First-principles data

According to r²SCAN, a (110)-oriented surface of InAgIrMg in F-43m (9.1 Å film) has an average DOS within approximately ±0.2 eV of the Fermi level of 0.366 states/eV per atom.

According to GGA-PBEsol, HgCaGe in P4/nmm has an average DOS within approximately ±0.4 eV of the Fermi level of 0.317 states/eV per atom.

According to r2SCAN+SOC, Ti3TaNb2Hf2C8 in P1 (remark: doubtful: it includes the strain energy of another functional's geometry) has an enthalpy of formation of -0.96 eV per atom.

According to BEEF-vdW, U2Ni2In in P4/mbm (remark: doubtful: it includes the strain energy of another functional's geometry) has an enthalpy of formation of -0.07 eV per atom.

According to r²SCAN, Fe2Mn3Ge3 in P63/mcm has an average DOS within approximately ±0.4 eV of the Fermi level of 0.474 states/eV per atom, a spin polarisation of the electronic states near the Fermi level of -33.38 % and a largest on-site spin moment of 3.383 Bohr magnetons.

At the LDA level, Ni substituting for Mn in Mn2CoB2 in Cmmm (25% Ni) shows an average DOS within approximately ±0.4 eV of the Fermi level of 0.803 states/eV per atom, a spin polarisation of the electronic states near the Fermi level of -16.55 %, a cell spin magnetic moment of 7.617 Bohr magnetons and a largest on-site spin moment of 1.614 Bohr magnetons.

According to GGA-PBEsol, a (100)-oriented surface of Pb2Pt in I4/mcm (10.5 Å film) has an electron work function of 3.82 eV.

According to GGA-PBEsol, antimony substituting for lead (SbPb) in Pb4CaS5 in I4/m (1 in 12) has a substitution energy E_sub of 1.43 eV.

At the SevenNet-l3i5 (machine-learned potential) level, GeBi3O7 in C2221 shows an average volume per atom of 14.1 Å3/atom.

At the GGA-PBEsol level, the neutral antimony self-interstitial (Sb_i) in Mn2Cu2Ca3Sb4 in P-3m1 (33-atom cell) shows an average DOS within approximately ±0.4 eV of the Fermi level of 0.383 states/eV per atom, a spin polarisation of the electronic states near the Fermi level of 8.38 %, a cell spin magnetic moment of 1.466 Bohr magnetons and a largest on-site spin moment of 3.399 Bohr magnetons.

At the r²SCAN level, Al2GeS in I-42d shows a me* of 0.32 m0.

According to r2SCAN+rVV10, orthorhombic MnKF3 in Pnma (remark: not the ground state) has a calculated largest energy gap near the Fermi level of 2.101 eV and a calculated E_gap (HOMO-LUMO) of 2.101 eV.

At the r²SCAN level, Al5Ni2Co2Ru in Amm2 shows an average DOS within approximately ±0.4 eV of the Fermi level of 0.347 states/eV per atom, a spin polarisation of the electronic states near the Fermi level of 16.70 % and a largest on-site spin moment of 0.880 Bohr magnetons.

According to GGA-PBEsol, Mg substituting for Al (site 1 of 4) in InAl4P2As3 in Imm2 (1 in 12) has a substitution energy E_sub of 0.81 eV.

According to r²SCAN, Ni3Pt2Co in P3m1 has an average volume per atom of 12.6 Å3/atom.

According to GGA-PBEsol, Cu3Ag in P4/mmm has an average DOS within approximately ±0.4 eV of the Fermi level of 0.294 states/eV per atom.

According to r2SCAN+rVV10, the (001) surface of Ca2SiO4 in C2/c (8.9 Å film) has a VBM depth below vacuum of 6.74 eV.

At the PET-OMat-S (machine-learned potential) level, hafnium substituting for scandium (HfSc) (next to 5 Sb and 1 Te) in Sc4Sb3Te in Cmmm (1 in 16) shows a substitution energy E_sub of 1.25 eV.

According to r2SCAN+rVV10+SOC, ReTl2Br6 in C2/m (remark: not the ground state) has a largest on-site spin moment of 2.380 Bohr magnetons and a maximum absolute m_orb over all atomic sites of 0.011 Bohr magnetons.

According to r²SCAN, a neutral nickel-site vacancy (VNi) (site 1 of 3) in Ni3Co2IrSi6 in Pmm2 (48-atom cell) has an average nearest-neighbor outward relaxation at the defect site of -0.030 Å and a greatest distance moved by any host atom of 0.076 Å.

At the HSE level, a (11-20)-oriented surface of FeNi3 in R-3m (6.2 Å film) (remark: doubtful: the run may have ended in a false, metastable or unconverged electronic or spin state) shows an average DOS within approximately ±0.2 eV of the Fermi level of 0.198 states/eV per atom, a spin polarisation of the electronic states near the Fermi level of 11.05 % and a largest on-site spin moment of 3.277 Bohr magnetons.

At the optB86b-vdW level, a neutral selenium-site vacancy (VSe) in Ni2Se3 in R-3c (30-atom cell, Ni-rich) (remark: doubtful: it includes the strain energy of another functional's geometry) shows a formation energy E_f of 0.96 eV.

According to r2SCAN+rVV10, a two-dimensional (2D) nanosheet of CoSb2O3Br2 in P-1 (2 layers) (remark: not the ground state) has an energy of cleavage of 0.29 J/m^2.

At the r²SCAN level, a neutral Ni vacancy in ScNi4Au in F-43m (24-atom cell) shows an average nearest-neighbor outward relaxation at the defect site of -0.022 Å and a greatest distance moved by any host atom of 0.025 Å.

According to optB88-vdW, a (100)-oriented surface of Sn2Ir2Ba in P4/nmm (6.8 Å film) has an average DOS within approximately ±0.2 eV of the Fermi level of 0.508 states/eV per atom.

According to GGA-PBEsol, the (010) surface of La2Mn2CGe2 in C2/m (8.2 Å film) has an electron work function of 3.72 eV.

At the SOGGA level, a neutral Ga vacancy (site 2 of 3) in La2Ir3AgGa4 in P-4m2 (30-atom cell) shows an average DOS within approximately ±0.4 eV of the Fermi level of 0.649 states/eV per atom.

According to N12, a (11-20)-oriented surface of AgBa2LiP2 in P-6m2 (11.1 Å film) (remark: doubtful: it includes the strain energy of another functional's geometry) has a specific surface energy of 0.72 J/m^2.

At the GGA-PBEsol level, a (110)-oriented surface of PbTlBr3 in Cmcm (12.4 Å film) shows a VBM depth below vacuum of 6.21 eV.

At the MVS level, osmium substituting for iron (OsFe) in ordered K1.5Na0.5FeO4 in P-3m1 (1 in 4) (remark: doubtful: the moment doesn't fit the electron count, so bands are partly filled on this k-mesh) shows a calculated largest energy gap near the Fermi level of 0.944 eV and a calculated E_gap (HOMO-LUMO) of 0.000 eV.

At the rev-vdW-DF2 level, a sheet of ZrS2Br2 in P-1 (1 layer) (remark: doubtful: it includes the strain energy of another functional's geometry) shows an enthalpy of formation of -1.39 eV per atom.

According to r²SCAN, the (100) surface of Zr3Ta2C5 in C2/m (18.7 Å film) has a specific surface energy of 4.25 J/m^2.